fluorinated (110) surface of rutile SnO2 bearing 4.7 terminal and 4.7 bridging F atoms per nm², following uptake of 1.6 HF molecules per nm², 1.29 nm² surface cell
functional: r²SCAN+rVV10
remark: from a provisional projection; sensitive to the slab's thickness
arithmetic mean of the H-F ICOHP over added H atoms bonded to 1 F: -9.24 eV
avg. H-F bond order from ICOBI, added H on 1 F: 0.66